First-principles data

At the r²SCAN+rVV10 level, Y<sub>6</sub>Sn<sub>2</sub>AsTe<sub>3</sub> (No. 12) shows an interband ε<sub>2</sub> averaged over 800–2500 nm of 7.5.